Computed values

r2SCAN+rVV10 with HSE06 band edges predicts that SnO<sub>2</sub>(110) covered by ErNiSb(110) (remark: 4f levels left out) has a valence band discontinuity ΔE<sub>v</sub> (positive if higher in the film) of 3.33 eV and a conduction band discontinuity ΔE<sub>c</sub> (positive if higher in the film) of 0.872 eV. r2SCAN+rVV10 with HSE06 band edges predicts that PbS(100) covered by Cu<sub>2</sub>HgSiTe<sub>4</sub>(001) has a valence band discontinuity ΔE<sub>v</sub> (positive if higher in the film) of 0.351 eV and a conduction band discontinuity ΔE<sub>c</sub> (positive if higher in the film) of 0.601 eV. r2SCAN+rVV10 with HSE06 band edges gives K<sub>3</sub>P(0001) covered by Li<sub>2</sub>O(111) a valence band discontinuity ΔE<sub>v</sub> (positive if higher in the film) of -2.42 eV and a conduction band discontinuity ΔE<sub>c</sub> (positive if higher in the film) of 3.37 eV. r2SCAN+rVV10 with HSE06 band edges gives MgSiAs<sub>2</sub>(101) covered by SrS(100) a valence band discontinuity ΔE<sub>v</sub> (positive if higher in the film) of -1.49 eV and a conduction band discontinuity ΔE<sub>c</sub> (positive if higher in the film) of 0.171 eV. r2SCAN+rVV10 with HSE06 band edges gives Fm-3m CaO(100) on I4/mmm Ba2SnO4(001) a valence band discontinuity ΔE<sub>v</sub> (positive if higher in the film) of 0.550 eV and a conduction band discontinuity ΔE<sub>c</sub> (positive if higher in the film) of 1.44 eV. r2SCAN+rVV10 with HSE06 band edges gives Fm-3m CaSe(100) on Fm-3m CaS(100) a valence band discontinuity ΔE<sub>v</sub> (positive if higher in the film) of 0.897 eV and a conduction band discontinuity ΔE<sub>c</sub> (positive if higher in the film) of 0.348 eV. r2SCAN+rVV10 with HSE06 band edges predicts that YVO<sub>4</sub>(110) covered by Cu<sub>2</sub>O(111) has a valence band discontinuity ΔE<sub>v</sub> (positive if higher in the film) of 3.08 eV and a conduction band discontinuity ΔE<sub>c</sub> (positive if higher in the film) of 0.577 eV. r2SCAN+rVV10 with HSE06 band edges predicts that Fm-3m NaCl(100) on P21/c Ba2Bi2O5(100) has a valence band discontinuity ΔE<sub>v</sub> (positive if higher in the film) of -2.13 eV and a conduction band discontinuity ΔE<sub>c</sub> (positive if higher in the film) of 1.83 eV. r2SCAN+rVV10 with HSE06 band edges predicts that R-3m KLaO2(10-14) on R-3m RbNdO2(10-14) (remark: 4f levels left out) has a valence band discontinuity ΔE<sub>v</sub> (positive if higher in the film) of -0.0315 eV and a conduction band discontinuity ΔE<sub>c</sub> (positive if higher in the film) of 0.309 eV. r2SCAN+rVV10 with HSE06 band edges gives Sc<sub>2</sub>Te<sub>3</sub>(001) covered by HgCdTe<sub>2</sub>(100) [zincblende (110)] a valence band discontinuity ΔE<sub>v</sub> (positive if higher in the film) of -0.641 eV and a conduction band discontinuity ΔE<sub>c</sub> (positive if higher in the film) of -0.537 eV. r2SCAN+rVV10 with HSE06 band edges predicts that PrOI(001) covered by NaBr(100) (remark: 4f levels left out) has a valence band discontinuity ΔE<sub>v</sub> (positive if higher in the film) of -0.0369 eV and a conduction band discontinuity ΔE<sub>c</sub> (positive if higher in the film) of 0.980 eV. r2SCAN+rVV10 with HSE06 band edges predicts that BaWO<sub>4</sub>(101) covered by tetragonal GeO<sub>2</sub>(100) has a valence band discontinuity ΔE<sub>v</sub> (positive if higher in the film) of -2.95 eV and a conduction band discontinuity ΔE<sub>c</sub> (positive if higher in the film) of -5.41 eV. r2SCAN+rVV10 with HSE06 band edges gives Y<sub>2</sub>MoO<sub>6</sub>(100) covered by cubic ZnS(110) a valence band discontinuity ΔE<sub>v</sub> (positive if higher in the film) of 1.01 eV and a conduction band discontinuity ΔE<sub>c</sub> (positive if higher in the film) of 1.08 eV. r2SCAN+rVV10 with HSE06 band edges gives Pnma LaLuO3(100) on P213 ZrOS(110) a valence band discontinuity ΔE<sub>v</sub> (positive if higher in the film) of -1.19 eV and a conduction band discontinuity ΔE<sub>c</sub> (positive if higher in the film) of 1.89 eV. r2SCAN+rVV10 with HSE06 band edges predicts that Fm-3m KI(100) on R-3c IrF3(10-11) has a valence band discontinuity ΔE<sub>v</sub> (positive if higher in the film) of -0.960 eV and a conduction band discontinuity ΔE<sub>c</sub> (positive if higher in the film) of 0.521 eV. r2SCAN+rVV10 with HSE06 band edges predicts that NiBr<sub>2</sub>(0001) covered by hexagonal BN(0001) has a valence band discontinuity ΔE<sub>v</sub> (positive if higher in the film) of 0.825 eV and a conduction band discontinuity ΔE<sub>c</sub> (positive if higher in the film) of 3.06 eV. r2SCAN+rVV10 with HSE06 band edges predicts that R-3m NaYS2(10-14) on I-4 Cu2ZnSnS4(001) has a valence band discontinuity ΔE<sub>v</sub> (positive if higher in the film) of -1.06 eV and a conduction band discontinuity ΔE<sub>c</sub> (positive if higher in the film) of 0.788 eV. r2SCAN+rVV10 with HSE06 band edges predicts that LaOF(100) covered by MgO(100), lattice match 2 has a valence band discontinuity ΔE<sub>v</sub> (positive if higher in the film) of 0.431 eV and a conduction band discontinuity ΔE<sub>c</sub> (positive if higher in the film) of 0.730 eV. r2SCAN+rVV10 with HSE06 band edges gives R-3m BaSiF6(11-20) on P-4m2 CdZnTe2(100) [zincblende (110)] a valence band discontinuity ΔE<sub>v</sub> (positive if higher in the film) of -5.21 eV and a conduction band discontinuity ΔE<sub>c</sub> (positive if higher in the film) of 3.58 eV. r2SCAN+rVV10 with HSE06 band edges gives Cu<sub>2</sub>O(110) covered by LiI(110) a valence band discontinuity ΔE<sub>v</sub> (positive if higher in the film) of -1.06 eV and a conduction band discontinuity ΔE<sub>c</sub> (positive if higher in the film) of 1.96 eV. r2SCAN+rVV10 with HSE06 band edges predicts that Li<sub>2</sub>O(111) covered by MgCl<sub>2</sub>(0001) has a valence band discontinuity ΔE<sub>v</sub> (positive if higher in the film) of -4.15 eV and a conduction band discontinuity ΔE<sub>c</sub> (positive if higher in the film) of -3.82 eV. r2SCAN+rVV10 with HSE06 band edges predicts that P-3m1 MgCl2(0001) on Fm-3m LiCl(100) has a valence band discontinuity ΔE<sub>v</sub> (positive if higher in the film) of -0.973 eV and a conduction band discontinuity ΔE<sub>c</sub> (positive if higher in the film) of -1.86 eV. r2SCAN+rVV10 with HSE06 band edges gives the Fm-3m K₂PtCl₆(100)/Fm-3m Tl₂PtCl₆(100) heterojunction, coincidence cell 3 a valence band discontinuity ΔE<sub>v</sub> (positive if higher in the film) of -0.335 eV and a conduction band discontinuity ΔE<sub>c</sub> (positive if higher in the film) of 0.0291 eV. r2SCAN+rVV10 with HSE06 band edges predicts that Fm-3m Xe(110) on F-43m InAs(110) has a valence band discontinuity ΔE<sub>v</sub> (positive if higher in the film) of -3.36 eV and a conduction band discontinuity ΔE<sub>c</sub> (positive if higher in the film) of 3.32 eV.